one Ag atom on free-standing graphene with a divacancy whose 4 rim atoms each carry one H, where it lands | r2SCAN+rVV10 | QTAIM charge of Ag: 0.11 e | Hirshfeld spin moment of Ag: 0.63 μ_B | total magnetisation: 1 μ_B | minimum Ag–C separation: 2.31 Å
TaSi2 [P6222, hexagonal], Ag_i defect | DFT (r2SCAN) | q_Bader(Ag): -1.71 e | magnetic moment on the Ag atom: 0.0 μ_B | defect relaxation volume: 25.9 Å³ | nearest Ag–Si separation: 2.25 Å | nearest Ag–Ta separation: 2.73 Å